Crystal  Symmetry  Functional  Result  experiment
Ho3Ir  Pnma  r²SCAN  mass density 10.98 g/cm^3; Fermi-level density of states 0.85 per eV per atom  -
Sr3O(CO4)  Pnma  r²SCAN  mass density 4.93 g/cm^3; energy relative to competing phases 57 meV per atom; E_coh 5.66 eV per atom  -
cubic Laves phase terbium dialuminide  -  r²SCAN  mass density 5.84 g/cm^3; energy relative to competing phases -91 meV per atom; Fermi-level density of states 0.73 per eV per atom  density 5.807 g/cm³ (X-ray density)
indium arsenate  Pnma  r²SCAN  mass density 5.25 g/cm^3; E_coh 4.36 eV per atom  -
Ca5Sb3F  P6_3/mcm  r²SCAN  mass density 3.87 g/cm^3; E_coh 3.84 eV per atom  -
Cs3W2Co4As6  I4/mmm  r²SCAN  mass density 7.09 g/cm^3; energy relative to competing phases 29 meV per atom; E_coh 3.94 eV per atom; Fermi-level density of states 0.31 per eV per atom  -
NbRuAs  Ima2  r²SCAN  mass density 9.70 g/cm^3; energy relative to competing phases 130 meV per atom; E_coh 5.67 eV per atom; Fermi-level density of states 0.61 per eV per atom  -
Au2ZrCl6  C2/m  r2SCAN+rVV10  mass density 4.90 g/cm^3; E_coh 3.65 eV per atom  -
cesium aluminate  Fd-3m  r²SCAN  mass density 4.75 g/cm^3; energy relative to competing phases -162 meV per atom; E_coh 5.26 eV per atom  -
YNi4Zn2  P42/mnm  r²SCAN  mass density 7.84 g/cm^3; energy relative to competing phases 99 meV per atom; E_coh 3.93 eV per atom; Fermi-level density of states 0.65 per eV per atom  -
CuSbI  R-3m  r2SCAN+rVV10  mass density 5.84 g/cm^3; energy relative to competing phases 71 meV per atom; E_coh 2.89 eV per atom  -
BaAg2Ge2  I4/mmm  r²SCAN  mass density 7.20 g/cm^3; energy relative to competing phases 17 meV per atom; E_coh 3.47 eV per atom; Fermi-level density of states 0.35 per eV per atom  -
Zr5Sn2Si  Cmcm  r²SCAN  mass density 6.93 g/cm^3; energy relative to competing phases 19 meV per atom; E_coh 5.66 eV per atom; Fermi-level density of states 0.50 per eV per atom  -
FeSi2  Cmcm  r²SCAN  mass density 4.88 g/cm^3; energy relative to competing phases 175 meV per atom; E_coh 4.78 eV per atom; Fermi-level density of states 0.32 per eV per atom  FeSi2 (Cmce): density 4.9 g/cm³ (300 K)
Cs4Li3F7  P321  DFT-LDA  mass density 3.83 g/cm^3  -
lithium gallate  Pmc2_1  r2SCAN+rVV10  mass density 4.29 g/cm^3; E_coh 4.83 eV per atom  LiGaO2 (orthorhombic, class 2mm, Pna21): density 4.19 g/cm³
DyRu2CP  Cmcm  r²SCAN  mass density 9.34 g/cm^3; energy relative to competing phases -48 meV per atom; Fermi-level density of states 0.30 per eV per atom  -
ThTc2  R-3m  GGA-PBE  mass density 12.12 g/cm^3; E_coh 6.79 eV per atom; Fermi-level density of states 1.31 per eV per atom  -
indium antimonate  P2/c  r²SCAN  mass density 6.89 g/cm^3; energy relative to competing phases 10 meV per atom; E_coh 4.43 eV per atom  InSbO4 (monoclinic): density 6.89 g/cm³
Pa3Ta  Pm-3m  GGA-PBE  mass density 15.13 g/cm^3; energy relative to competing phases 222 meV per atom; E_coh 7.02 eV per atom; Fermi-level density of states 1.66 per eV per atom  -
MnFeCo4Ge2  R-3m  r²SCAN  mass density 8.86 g/cm^3; energy relative to competing phases -11 meV per atom; E_coh 4.56 eV per atom; Fermi-level density of states 0.18 per eV per atom  -
U2Mo3Ge4  P21/c  r²SCAN  mass density 10.81 g/cm^3; energy relative to competing phases 4 meV per atom; E_coh 5.14 eV per atom; Fermi-level density of states 0.72 per eV per atom  -
AcNiBC  P4/nmm  r²SCAN  mass density 8.48 g/cm^3; energy relative to competing phases 130 meV per atom; E_coh 5.74 eV per atom; Fermi-level density of states 0.30 per eV per atom  -
CaSiAs2  I-42d  r²SCAN  mass density 3.75 g/cm^3; E_coh 3.82 eV per atom  -